Computed values

## tetragonal ZnMoPt₆ (P4/mmm), on the lattice of MgMoPt6
DFT-HSE06 results
density of states within about 0.2 eV of the Fermi level: 0.459 states/eV per atom

## rhombohedral Ti₂CoAl₃ (R-3m)
DFT-r2SCAN results
density of states within about 0.2 eV of the Fermi level: 0.853 states/eV per atom